| Crystal | Symmetry | Case | Method | Remark | Result |
|---|---|---|---|---|---|
| Si2 Ti1 | No. 63 | free-standing (001) slab, 1.07 nm thick,, 6-atomic-layer-thick film | r2SCAN meta-GGA | not checked against measurements | energy per atom relative to the bulk crystal at 0 K 0.276 eV/atom; effective surface energy γ_eff at 0 K (excess energy per nominal area) 1.67 J/m^2 |
| B2 Hf1 | No. 191 | Fe dissolved, element-rich limits at μ_i = μ_i(pure element) or where a vacancy formation energy reaches zero, other compounds neglected | r2SCAN meta-GGA | this method missed its lab check; may not be converged with the cell's size; this route is in doubt | equilibrium activation energy for diffusion by the Hf vacancy mechanism, relative to its most stable site (Hf-rich limit) 10.87 eV; Q (V_Hf mechanism, equilibrium, B-rich, from the most stable site) 6.56 eV |